Simulation summary

At the PBE0-D3(BJ) level, the gas-phase reaction Sr(NEtMe)2 → Sr(NEtMe) + NEtMe shows a Sr-N distance to the leaving ligand in the reactant of 2.303 Å, a total Wiberg-Mayer bond order to the leaving ligand of 0.35, a relaxed force constant of the bond that breaks of 149 N/m, a Bader charge on the leaving ligand in the reactant of -0.78 e and an electronic dissociation energy to unrelaxed fragments of 254 kJ/mol.